Relaxed structures from a DFT study of a Ge dangling bond (backed by two Ge and one O) near the interface of GeO2 on Ge(001)

They can include metastable forms and reference structures, such as a clean host or a free molecule. Learned potentials proposed many of the starting structures, and made any amorphous part.

A reaction's end (Ge124H9NO63), relaxed in r2SCAN:
197
Lattice="11.3532 0 0 0 11.3532 0 0.4811 -0.3806 28.5721" pbc="T T T"
H 4.279 9.339 0.04
O 4.988 4.853 0.142
O 10.685 10.196 0.057
O 5.759 0.529 0.535
O 3.154 2.835 0.836
O 8.614 8.245 0.779
H 11.12 5.411 0.982
Ge 7.163 1.328 1.302
Ge 1.991 7.445 1.259
Ge 1.963 1.655 1.447
Ge 9.8 9.45 1.396
Ge 4.264 4.038 1.536
Ge 10.162 4.359 1.537
Ge 3.829 9.184 1.476
Ge 7.46 7.136 1.629
Ge 2.916 5.652 2.742
Ge 0.19 8.364 2.726
Ge 3.029 11.184 2.719
Ge 8.584 11.19 2.653
Ge 0.169 2.759 2.76
Ge 5.896 2.776 2.829
Ge 5.725 8.372 2.826
Ge 8.727 5.614 3.021
Ge 10.051 1.277 4.087
Ge 4.468 1.262 4.17
Ge 1.535 4.213 4.2
Ge 1.512 9.886 4.17
Ge 7.169 9.865 4.173
Ge 7.243 4.177 4.301
Ge 4.383 6.932 4.258
Ge 10.196 7.031 4.309
Ge 3.007 2.745 5.54
Ge 8.695 2.712 5.598
Ge 2.961 8.443 5.585
Ge 8.659 8.473 5.582
Ge 0.094 11.274 5.594
Ge 0.189 5.582 5.715
Ge 5.797 5.564 5.695
Ge 5.842 11.269 5.666
Ge 1.55 1.357 6.973
Ge 10.079 4.151 7.048
Ge 7.245 7.047 7.013
Ge 4.386 9.845 7.028
Ge 7.27 1.338 7.057
Ge 4.381 4.134 7.065
Ge 1.598 7.035 7.076
Ge 10.048 9.874 7.051
Ge 2.965 -0.059 8.403
Ge 0.162 2.755 8.45
Ge 8.652 5.616 8.415
Ge 5.821 8.445 8.45
Ge 11.49 8.449 8.449
Ge 8.664 -0.062 8.498
Ge 5.838 2.751 8.462
Ge 2.999 5.6 8.485
Ge 4.382 1.342 9.845
Ge 7.242 4.224 9.848
Ge 1.565 9.886 9.844
Ge 10.101 1.364 9.898
Ge 1.557 4.182 9.885
Ge 4.425 7.029 9.896
Ge 10.065 7.019 9.855
Ge 7.221 9.869 9.889
Ge 5.771 -0.063 11.281
Ge 11.529 -0.066 11.293
Ge 2.999 2.772 11.287
Ge 8.688 2.852 11.259
Ge 5.83 5.598 11.31
Ge 11.48 5.608 11.281
Ge 8.657 8.442 11.279
Ge 2.99 8.485 11.27
Ge 7.189 1.459 12.581
Ge 1.606 1.344 12.719
Ge 4.386 4.199 12.737
Ge 7.245 7.026 12.711
Ge 1.553 7.053 12.65
Ge 10.097 9.864 12.678
Ge 10.093 4.224 12.765
Ge 4.368 9.896 12.754
Ge 8.633 0.051 13.893
Ge 5.809 2.771 14.145
Ge 11.567 2.772 14.125
Ge 2.956 5.671 14.097
Ge 5.805 8.442 14.101
Ge 11.528 8.434 14.121
Ge 2.965 -0.042 14.241
Ge 8.667 5.668 14.183
Ge 7.268 9.981 15.289
Ge 10.084 1.305 15.407
Ge 7.212 4.227 15.548
Ge 1.625 4.216 15.563
Ge 4.307 7.117 15.554
Ge 10.086 7.107 15.628
Ge 1.52 9.853 15.642
Ge 4.474 1.318 15.659
Ge 9.082 9.124 16.616
Ge 8.893 2.928 16.741
Ge 10.93 10.831 16.784
Ge 5.939 -0.196 16.919
Ge 11.284 5.377 16.915
Ge 5.621 5.543 16.867
Ge 3.328 3.095 16.956
Ge 2.894 8.437 17.118
O 9.994 4.208 17.256
O 4.508 4.308 17.519
H 6.803 0.654 17.847
O 1.945 7.221 18.02
O 6.378 6.475 18.189
O 8.186 9.194 18.177
O 8.521 2.141 18.294
Ge 4.576 9.718 18.365
O 11.12 0.083 18.456
O 2.514 2.564 18.451
N 0.332 5.561 18.792
O 10.336 7.686 18.81
H 1.101 4.944 19.04
H 10.854 5.171 19.247
Ge 0.686 7.45 19.34
O 3.842 11.073 19.258
O 1.163 9.198 19.445
O 6.882 3.955 19.548
Ge 9.065 8.612 19.578
O 5.37 8.742 19.631
Ge 6.316 7.279 19.748
Ge 8.329 2.971 19.808
Ge 11.403 10.456 19.889
Ge 2.75 2.962 20.138
O 9.808 3.828 20.215
O 3.93 4.243 20.234
O 7.903 7.636 20.422
O 9.854 9.859 20.512
O 1.246 3.654 20.691
Ge 5.604 4.413 20.683
Ge 4.036 0.17 20.921
O 5.744 6.13 20.962
O 0.789 0.138 21.07
O 8.069 1.856 21.115
O 0.681 7.194 21.12
O 3.145 1.641 21.175
H 3.596 7.103 21.225
H 3.047 7.604 21.217
O 5.709 0.543 21.295
Ge 11.031 3.569 21.463
O 3.509 10.215 21.924
Ge 6.595 1.843 22.055
O 5.89 3.447 22.105
O 10.713 2.158 22.406
O 10.866 4.95 22.48
Ge 11.624 0.678 22.643
O 5.68 8.386 22.552
Ge 11.63 6.508 22.659
Ge 4.444 9.479 23.196
O 10.6 10.832 23.359
O 10.351 7.379 23.529
O 1.638 0.964 23.677
O 6.981 1.536 23.71
O 3.432 3.097 23.7
O 1.687 6.276 23.678
O 7.626 6.297 23.669
Ge 6.074 7.117 23.724
O 4.613 6.109 23.886
H 3.925 3.8 24.141
O 3.233 8.629 24.126
O 5.081 10.803 24.143
O 8.019 10.37 24.401
Ge 3.121 6.917 24.451
Ge 6.638 0.073 24.59
Ge 2.179 2.327 24.625
Ge 9.157 6.601 24.57
Ge 9.617 -0.313 24.801
O 0.852 3.45 24.828
O 6.014 8.188 25.128
O 9.884 5.135 25.183
H 9.56 1.123 25.28
Ge 11.169 4.253 25.973
O 8.699 7.58 25.958
O 10.162 9.933 26.026
O 2.86 1.67 26.096
O 3.021 6.591 26.171
O 6.544 0.601 26.256
O 1.592 10.393 26.337
Ge 7.069 7.962 26.487
O 0.522 7.814 26.737
O 10.381 2.944 26.841
Ge 11.555 9.518 26.949
Ge 2.666 0.221 27.04
O 0.775 5.132 27.155
O 6.376 6.553 27.242
Ge 1.693 6.638 27.343
O 4.196 10.766 27.336
O 6.871 9.392 27.473
Ge 5.94 10.898 27.499
O 8.086 4.295 27.675
Ge 9.335 3.184 28.238
Ge 6.945 5.402 28.435
O 1.813 0.641 28.506
O 8.598 1.605 28.534

A reaction's end (Ge124H9NO63), relaxed in r2SCAN:
197
Lattice="11.3532 0 0 0 11.3532 0 0.4811 -0.3806 28.5721" pbc="T T T"
H 4.344 9.256 0.049
O 4.998 4.83 0.089
O 5.799 0.565 0.588
O 3.147 2.839 0.801
O 8.555 8.226 0.771
H 11.123 5.452 1.035
Ge 7.214 1.375 1.319
Ge 2.025 7.439 1.293
Ge 9.745 9.468 1.289
Ge 1.954 1.66 1.413
Ge 4.269 4.034 1.497
Ge 10.167 4.371 1.532
Ge 3.853 9.171 1.476
Ge 7.434 7.112 1.655
Ge 0.175 8.402 2.642
Ge 8.598 11.189 2.638
Ge 0.167 2.756 2.74
Ge 2.935 5.636 2.742
Ge 3.033 11.188 2.681
Ge 5.9 2.798 2.818
Ge 5.718 8.361 2.85
Ge 8.721 5.602 3.023
Ge 4.463 1.27 4.139
Ge 10.052 1.275 4.074
Ge 1.498 9.896 4.126
Ge 1.531 4.208 4.181
Ge 7.167 9.873 4.157
Ge 7.231 4.183 4.307
Ge 4.375 6.92 4.271
Ge 10.191 7.061 4.254
Ge 2.996 2.739 5.52
Ge 8.681 2.703 5.583
Ge 2.932 8.441 5.56
Ge 8.651 8.474 5.557
Ge 5.826 11.272 5.638
Ge 11.444 11.271 5.574
Ge 0.173 5.599 5.666
Ge 5.788 5.56 5.704
Ge 7.251 1.332 7.038
Ge 1.538 1.354 6.954
Ge 10.067 4.161 7.01
Ge 7.239 7.05 6.998
Ge 4.367 9.846 6.996
Ge 10.037 9.87 7.027
Ge 4.365 4.12 7.053
Ge 1.57 7.03 7.051
Ge 2.946 -0.066 8.38
Ge 0.142 2.759 8.417
Ge 8.633 5.604 8.395
Ge 5.801 8.444 8.421
Ge 11.464 8.437 8.431
Ge 8.641 -0.075 8.47
Ge 5.812 2.731 8.451
Ge 2.971 5.591 8.451
Ge 4.352 1.325 9.838
Ge 7.215 4.211 9.824
Ge 10.033 7.01 9.84
Ge 1.547 9.87 9.814
Ge 10.074 1.359 9.856
Ge 1.541 4.172 9.859
Ge 4.392 7.023 9.851
Ge 7.193 9.866 9.868
Ge 11.505 -0.075 11.241
Ge 8.645 2.817 11.23
Ge 11.465 5.6 11.247
Ge 2.975 8.476 11.244
Ge 5.732 -0.091 11.272
Ge 2.97 2.761 11.279
Ge 5.774 5.583 11.262
Ge 8.611 8.43 11.264
Ge 7.131 1.439 12.569
Ge 1.545 7.042 12.618
Ge 10.079 9.862 12.629
Ge 1.585 1.296 12.69
Ge 4.372 4.183 12.728
Ge 10.072 4.195 12.695
Ge 7.152 7.018 12.668
Ge 4.33 9.872 12.767
Ge 8.577 0.005 13.845
Ge 8.605 5.639 14.044
Ge 11.524 2.719 14.06
Ge 2.917 5.641 14.084
Ge 5.731 8.402 14.148
Ge 11.525 8.445 14.068
Ge 5.744 2.726 14.158
Ge 2.972 -0.025 14.256
Ge 10.008 1.286 15.337
Ge 7.232 9.953 15.29
Ge 10.016 7.076 15.426
Ge 1.518 4.199 15.495
Ge 7.222 4.208 15.459
Ge 4.215 7.051 15.644
Ge 1.495 9.86 15.646
Ge 4.304 1.448 15.758
Ge 9.074 9.032 16.55
Ge 8.876 2.925 16.725
Ge 11.148 5.404 16.741
Ge 10.838 10.816 16.704
Ge 5.938 -0.078 16.823
Ge 5.683 5.484 16.839
Ge 3.16 3.36 17.183
Ge 2.924 8.582 17.229
O 9.999 4.166 17.272
O 4.802 4.057 17.461
H 6.872 0.711 17.739
H 2.436 5.97 18.038
H 11.587 5.969 18.072
O 6.475 6.43 18.132
O 8.354 8.845 18.173
O 10.838 0.212 18.332
O 8.486 2.149 18.282
Ge 4.763 9.772 18.336
N 2.557 5.033 18.411
O 2.61 2.323 18.542
O 2.02 7.704 18.578
H 1.701 4.847 18.93
H 3.299 5.086 19.108
O 4.016 11.065 19.288
O 10.673 7.658 19.426
O 6.981 3.991 19.634
O 5.478 8.698 19.576
Ge 6.374 7.202 19.7
Ge 9.146 8.501 19.686
Ge 8.404 2.97 19.811
Ge 0.943 8.181 19.889
Ge 10.995 10.926 19.937
O 1.071 9.914 19.951
O 9.886 3.832 20.116
Ge 2.71 2.746 20.236
O 4.071 3.85 20.367
O 7.943 7.506 20.459
O 9.593 10.002 20.485
O 1.335 3.714 20.721
Ge 5.687 4.348 20.763
O 5.589 6.091 20.837
Ge 4.071 0.105 20.967
O 11.339 0.92 20.967
O 8.155 1.845 21.131
O 2.858 1.334 21.22
O 5.672 0.696 21.349
Ge 11.071 3.853 21.389
O 1.318 7.584 21.489
O 3.631 10.061 21.888
O 10.939 5.452 22.024
Ge 6.709 1.863 22.122
O 6.1 3.51 22.245
O 5.768 8.296 22.604
Ge 11.195 1.132 22.703
O 10.714 2.811 22.74
Ge 0.481 6.723 22.781
Ge 4.522 9.39 23.216
O 10.031 -0.006 23.264
O 3.426 2.805 23.573
O 10.501 7.541 23.62
O 1.263 0.953 23.709
O 7.118 1.438 23.745
O 7.777 6.351 23.759
Ge 6.187 7.096 23.835
O 1.766 6.209 23.861
H 3.937 3.517 23.976
O 4.738 6.065 24.018
O 5.106 10.773 24.116
O 3.313 8.56 24.163
Ge 2.143 2.19 24.584
Ge 9.314 6.704 24.638
Ge 3.238 6.865 24.578
Ge 6.629 0.039 24.661
O 7.981 10.28 24.692
Ge 9.572 -0.325 24.932
O 1.095 3.531 24.951
O 10.138 5.232 25.104
O 6.098 8.212 25.195
O 10.591 9.748 25.507
H 9.555 0.909 25.809
O 2.887 1.428 25.967
Ge 11.294 4.275 26.01
O 8.808 7.622 26.057
O 6.447 0.651 26.29
O 3.109 6.621 26.303
O 1.773 10.1 26.525
Ge 7.162 8.009 26.557
O 10.394 2.982 26.791
O 0.477 7.675 26.898
Ge 11.57 9.395 26.884
Ge 2.694 0.11 27.077
O 0.878 5.065 27.267
O 6.433 6.599 27.274
Ge 1.759 6.59 27.452
O 6.959 9.449 27.529
O 4.235 10.744 27.483
O 8.123 4.341 27.64
Ge 5.971 10.922 27.567
Ge 9.364 3.221 28.207
Ge 6.955 5.397 28.44
O 10.799 9.89 28.38
O 1.784 0.666 28.465
O 8.61 1.649 28.515

A reaction's end (Ge124H9NO63), relaxed in r2SCAN:
197
Lattice="11.3532 0 0 0 11.3532 0 0.4811 -0.3806 28.5721" pbc="T T T"
O 5.066 4.777 0.089
H 4.397 9.262 0.053
O 5.824 0.537 0.571
O 3.196 2.811 0.805
O 8.609 8.219 0.77
H 11.176 5.418 1.013
Ge 7.242 1.358 1.293
Ge 2.069 7.426 1.273
Ge 9.795 9.459 1.304
Ge 2 1.639 1.426
Ge 4.318 4.007 1.501
Ge 10.215 4.344 1.516
Ge 3.901 9.159 1.478
Ge 7.486 7.102 1.648
Ge 0.227 8.382 2.644
Ge 8.639 11.183 2.631
Ge 0.214 2.739 2.745
Ge 2.984 5.622 2.727
Ge 3.083 11.168 2.692
Ge 5.948 2.77 2.821
Ge 5.77 8.346 2.849
Ge 8.774 5.582 3.012
Ge 4.518 1.245 4.149
Ge 10.102 1.254 4.075
Ge 1.553 9.869 4.136
Ge 1.59 4.192 4.177
Ge 7.221 9.857 4.157
Ge 7.29 4.157 4.304
Ge 4.429 6.898 4.264
Ge 10.248 7.034 4.254
Ge 3.054 2.721 5.523
Ge 8.741 2.681 5.589
Ge 2.994 8.414 5.567
Ge 8.711 8.456 5.555
Ge 0.144 11.249 5.578
Ge 5.886 11.249 5.648
Ge 5.845 5.537 5.7
Ge 0.239 5.577 5.67
Ge 1.599 1.33 6.957
Ge 7.315 1.307 7.049
Ge 10.143 4.127 7.012
Ge 7.304 7.024 6.994
Ge 4.433 9.816 7.002
Ge 10.096 9.846 7.035
Ge 4.425 4.1 7.06
Ge 1.636 7.005 7.064
Ge 3.01 -0.094 8.378
Ge 0.211 2.726 8.436
Ge 8.714 5.58 8.38
Ge 0.177 8.419 8.441
Ge 5.871 8.414 8.428
Ge 8.707 -0.098 8.488
Ge 5.88 2.715 8.456
Ge 3.033 5.564 8.474
Ge 4.413 1.302 9.831
Ge 7.311 4.189 9.811
Ge 10.105 6.976 9.841
Ge 1.615 9.853 9.825
Ge 10.148 1.322 9.887
Ge 1.599 4.145 9.889
Ge 4.471 6.996 9.868
Ge 7.263 9.832 9.885
Ge 8.735 2.815 11.242
Ge 3.035 8.449 11.248
Ge 0.233 -0.11 11.285
Ge 5.796 -0.108 11.266
Ge 3.039 2.72 11.291
Ge 5.887 5.555 11.255
Ge 11.517 5.578 11.28
Ge 8.691 8.383 11.276
Ge 7.228 1.405 12.547
Ge 1.657 6.979 12.637
Ge 1.621 1.314 12.741
Ge 4.481 4.152 12.687
Ge 7.249 6.977 12.708
Ge 10.176 9.77 12.662
Ge 10.149 4.161 12.757
Ge 4.396 9.851 12.756
Ge 8.68 -0.032 13.806
Ge 5.837 2.703 14.13
Ge 3.012 5.53 14.059
Ge 8.67 5.586 14.144
Ge 0.293 8.352 14.143
Ge 5.807 8.396 14.13
Ge 0.316 2.812 14.169
Ge 3.004 -0.077 14.251
Ge 7.29 9.971 15.248
Ge 10.102 1.263 15.273
Ge 7.225 4.161 15.552
Ge 1.461 4.489 15.628
Ge 4.282 7.022 15.565
Ge 10.075 7.057 15.558
Ge 4.428 1.354 15.69
Ge 1.571 9.813 15.705
Ge 9.115 9.08 16.526
Ge 8.877 2.772 16.713
Ge 10.903 10.826 16.69
Ge 5.997 -0.142 16.844
Ge 3.207 3.224 16.896
Ge 5.634 5.484 16.876
O 10.238 3.885 17
Ge 2.983 8.439 17.222
Ge 10.232 5.585 17.482
O 4.508 4.284 17.558
H 6.891 0.654 17.792
O 6.439 6.425 18.175
O 8.363 8.925 18.151
O 10.887 0.259 18.31
O 8.508 2.088 18.324
Ge 4.764 9.719 18.321
O 2.379 2.721 18.431
H 1.228 5.997 18.364
H 0.768 4.383 18.496
H 9.075 5.785 18.459
N 0.457 5.352 18.589
O 2.067 7.584 18.611
O 4.018 11.072 19.203
O 10.721 7.747 19.303
O 6.924 3.933 19.598
H 11.546 5.515 19.558
Ge 9.18 8.573 19.643
O 5.526 8.737 19.611
Ge 6.41 7.235 19.727
Ge 8.363 2.935 19.828
Ge 0.994 8.232 19.858
O 1.152 9.958 19.865
Ge 11.066 10.972 19.908
Ge 2.701 2.943 20.133
O 9.871 3.786 20.12
O 3.996 4.093 20.321
O 8.014 7.547 20.426
O 9.683 10.03 20.478
Ge 5.649 4.396 20.73
O 1.303 3.74 20.816
Ge 4.05 0.172 20.872
O 5.744 6.128 20.933
O 11.381 0.937 20.982
O 2.905 1.468 21.028
O 8.135 1.862 21.183
O 5.666 0.693 21.298
Ge 11.031 3.821 21.442
O 1.242 7.648 21.481
O 3.577 10.164 21.842
O 10.897 5.482 21.925
Ge 6.647 1.878 22.115
O 6.012 3.512 22.2
O 5.733 8.369 22.563
Ge 11.216 1.121 22.721
O 10.656 2.785 22.781
Ge 0.42 6.741 22.752
Ge 4.464 9.448 23.157
O 10.081 -0.046 23.273
O 3.462 2.798 23.561
O 10.434 7.55 23.578
O 1.314 0.98 23.681
O 7.038 1.47 23.745
O 7.727 6.363 23.691
O 1.71 6.227 23.818
Ge 6.139 7.122 23.755
H 3.98 3.522 23.935
O 4.684 6.096 23.917
O 3.251 8.585 24.07
O 5.05 10.79 24.115
Ge 3.196 6.893 24.507
Ge 6.583 0.049 24.645
Ge 2.169 2.221 24.578
Ge 9.257 6.69 24.592
O 7.94 10.295 24.623
Ge 9.531 -0.333 24.921
O 1.1 3.559 24.903
O 10.13 5.227 25.018
O 6.046 8.181 25.162
O 10.487 9.726 25.564
H 9.499 0.918 25.773
O 2.889 1.492 25.991
Ge 11.286 4.293 25.961
O 8.753 7.572 26.026
O 3.099 6.641 26.233
O 6.432 0.642 26.282
O 1.713 10.21 26.428
Ge 7.109 7.976 26.522
O 10.408 2.99 26.75
O 0.512 7.719 26.875
Ge 11.568 9.432 26.88
Ge 2.693 0.14 27.065
O 0.856 5.102 27.216
O 6.4 6.583 27.287
Ge 1.773 6.607 27.414
O 6.944 9.431 27.476
O 4.219 10.728 27.456
O 8.181 4.37 27.621
Ge 5.959 10.903 27.553
Ge 9.396 3.218 28.186
Ge 6.99 5.39 28.435
O 10.862 9.904 28.412
O 1.81 0.652 28.482
O 8.615 1.655 28.482

A reaction's end (Ge124H9NO63), relaxed in r2SCAN:
197
Lattice="11.3532 0 0 0 11.3532 0 0.4811 -0.3806 28.5721" pbc="T T T"
H 4.295 9.338 0.04
O 4.987 4.891 0.137
O 10.718 10.198 0.067
O 5.773 0.528 0.53
O 3.167 2.848 0.829
O 8.628 8.259 0.774
H 11.13 5.418 0.974
Ge 7.174 1.336 1.293
Ge 1.993 7.457 1.261
Ge 1.972 1.671 1.439
Ge 9.813 9.461 1.398
Ge 4.274 4.057 1.527
Ge 10.17 4.367 1.531
Ge 3.836 9.192 1.474
Ge 7.469 7.152 1.619
Ge 2.922 5.662 2.739
Ge 0.197 8.374 2.733
Ge 3.036 11.195 2.71
Ge 8.593 11.2 2.651
Ge 0.178 2.769 2.756
Ge 5.906 2.788 2.818
Ge 5.733 8.381 2.823
Ge 8.734 5.625 3.013
Ge 10.062 1.285 4.084
Ge 4.478 1.272 4.162
Ge 1.545 4.221 4.198
Ge 1.524 9.897 4.17
Ge 7.179 9.873 4.17
Ge 7.254 4.185 4.295
Ge 4.392 6.939 4.255
Ge 10.203 7.036 4.309
Ge 3.017 2.752 5.537
Ge 0.104 -0.071 5.593
Ge 8.705 2.719 5.595
Ge 2.972 8.451 5.583
Ge 8.667 8.479 5.581
Ge 5.85 -0.075 5.661
Ge 0.199 5.588 5.714
Ge 5.806 5.57 5.692
Ge 1.56 1.364 6.973
Ge 10.092 4.153 7.048
Ge 7.254 7.052 7.013
Ge 4.397 9.852 7.026
Ge 10.057 9.88 7.05
Ge 7.279 1.345 7.054
Ge 4.391 4.139 7.064
Ge 1.607 7.042 7.074
Ge 2.974 -0.054 8.401
Ge 8.663 5.616 8.409
Ge 0.146 8.453 8.449
Ge 8.673 -0.055 8.496
Ge 0.175 2.759 8.455
Ge 5.846 2.755 8.462
Ge 3.007 5.605 8.484
Ge 5.832 8.452 8.451
Ge 4.389 1.345 9.846
Ge 7.257 4.223 9.845
Ge 1.576 9.889 9.843
Ge 10.113 1.363 9.901
Ge 1.57 4.187 9.891
Ge 4.437 7.031 9.895
Ge 10.073 7.018 9.85
Ge 7.23 9.879 9.892
Ge 5.778 -0.055 11.287
Ge 11.541 -0.069 11.298
Ge 3.013 2.774 11.296
Ge 8.697 2.85 11.263
Ge 5.85 5.599 11.303
Ge 11.483 5.609 11.283
Ge 8.667 8.443 11.273
Ge 3 8.486 11.267
Ge 7.199 1.462 12.594
Ge 1.56 7.055 12.644
Ge 1.612 1.348 12.725
Ge 4.422 4.196 12.736
Ge 7.256 7.031 12.708
Ge 10.111 9.85 12.678
Ge 10.1 4.219 12.772
Ge 4.375 9.896 12.754
Ge 8.634 0.026 13.886
Ge 11.565 2.762 14.138
Ge 2.978 5.669 14.065
Ge 5.811 8.438 14.102
Ge 11.543 8.428 14.133
Ge 2.976 -0.041 14.243
Ge 5.844 2.787 14.179
Ge 8.678 5.676 14.183
Ge 7.284 9.958 15.3
Ge 10.061 1.284 15.4
Ge 1.669 4.212 15.527
Ge 4.293 7.12 15.539
Ge 7.237 4.274 15.596
Ge 10.11 7.083 15.64
Ge 4.499 1.303 15.662
Ge 1.523 9.865 15.651
Ge 9.099 9.095 16.629
Ge 8.924 2.934 16.745
Ge 10.921 10.829 16.792
Ge 5.962 -0.209 16.932
Ge 3.328 3.065 16.943
Ge 11.356 5.355 16.901
Ge 5.569 5.557 16.891
Ge 2.902 8.45 17.118
O 10.253 3.999 17.201
O 4.502 4.277 17.514
H 6.831 0.646 17.851
O 1.966 7.247 18.047
H 8.892 5.701 18.241
H 8.158 5.805 18.238
O 8.191 9.129 18.18
O 8.477 2.204 18.305
O 6.126 6.564 18.254
O 2.497 2.548 18.434
Ge 4.564 9.739 18.379
O 11.073 0.093 18.462
N 0.381 5.559 18.783
H 1.162 4.955 19.022
O 10.328 7.617 18.959
O 3.812 -0.249 19.243
H 10.914 5.145 19.237
Ge 0.716 7.449 19.378
O 1.116 9.217 19.449
O 6.833 4.018 19.578
Ge 9.033 8.583 19.618
O 5.304 8.812 19.715
Ge 8.281 3.028 19.819
Ge 6.212 7.327 19.835
Ge 11.352 10.468 19.896
Ge 2.719 2.95 20.121
O 9.767 3.874 20.225
O 3.878 4.252 20.223
O 7.827 7.653 20.457
O 9.803 9.868 20.522
O 1.204 3.62 20.661
Ge 5.537 4.441 20.708
Ge 4.011 0.172 20.915
O 5.656 6.155 21.032
O 0.745 0.153 21.071
O 8.025 1.897 21.111
O 0.922 7.136 21.137
O 3.126 1.645 21.174
O 5.684 0.545 21.296
Ge 11.002 3.58 21.454
O 3.483 10.217 21.919
Ge 6.553 1.859 22.053
O 5.83 3.454 22.114
O 10.674 2.178 22.409
O 10.885 4.976 22.455
O 5.652 8.39 22.531
Ge 11.593 0.701 22.645
Ge 11.694 6.509 22.653
Ge 4.426 9.486 23.188
O 10.581 10.854 23.375
O 10.384 7.395 23.473
O 7.643 6.324 23.625
O 1.619 0.983 23.664
O 6.955 1.547 23.703
O 3.42 3.109 23.684
O 1.693 6.256 23.742
Ge 6.077 7.122 23.697
O 4.625 6.108 23.901
H 3.935 3.794 24.129
O 3.224 8.623 24.116
O 5.067 10.805 24.14
O 8.008 10.386 24.413
Ge 9.179 6.63 24.519
Ge 3.139 6.917 24.478
Ge 6.621 0.084 24.586
Ge 2.173 2.338 24.614
Ge 9.601 -0.288 24.818
O 0.846 3.459 24.82
O 6.024 8.198 25.098
O 9.895 5.166 25.158
H 9.535 1.15 25.29
O 8.719 7.618 25.901
Ge 11.17 4.279 25.959
O 2.87 1.678 26.078
O 10.156 9.974 26.055
O 3.047 6.619 26.202
O 6.525 0.618 26.25
O 1.593 10.413 26.33
Ge 7.09 7.979 26.45
O 0.53 7.835 26.724
O 10.379 2.97 26.826
Ge 11.561 9.537 26.95
Ge 2.67 0.238 27.033
O 0.779 5.153 27.142
O 6.414 6.561 27.205
Ge 1.694 6.659 27.347
O 4.194 10.776 27.346
O 6.876 9.4 27.447
Ge 5.94 10.904 27.493
O 8.085 4.295 27.677
Ge 9.343 3.193 28.232
Ge 6.955 5.422 28.421
O 1.816 0.67 28.495
O 8.612 1.61 28.525
